First-principles data

formula & space group & case & method & remark & maximum zone-center phonon frequency (no LO-TO splitting) [1/cm] \\
\hline
orthorhombic Ga3PAs2 & Imm2, No. 44 & - & PET-OMAD-S (machine-learned potential) & without LO-TO splitting & 351 \\
TiS2 & P-3m1 & +1.5% biaxial strain in the (0001) plane & GFN1-xTB (tight binding) & doubtful: it relaxed to a cell whose proportions differ from the given one's by over 8%; without LO-TO splitting & 307 \\
tetragonal Pb3Zr2Se7 & I4/mmm, No. 139 & - & PBE & without LO-TO splitting & 235 \\
cubic InSn & Pm-3m, No. 221 & - & MACE-MPA-0 (machine-learned potential) & without LO-TO splitting & 88 \\
tetragonal ordered CeSn0.5Si0.5O4 & I-4m2, No. 119 & +2% biaxial strain in the (110) plane & PBE & without LO-TO splitting & 806 \\
rhombohedral ordered In0.2Al0.8 & R-3m, No. 166 & - & PET-OMat-S (machine-learned potential) & without LO-TO splitting & 311 \\
rhombohedral CsIF2 & R-3m, No. 166 & - & SevenNet-0 (machine-learned potential) & without LO-TO splitting & 349 \\
tetragonal CsPbBr2Cl & P4/mmm, No. 123 & +2% biaxial strain in the (110) plane & LDA & without LO-TO splitting & 118 \\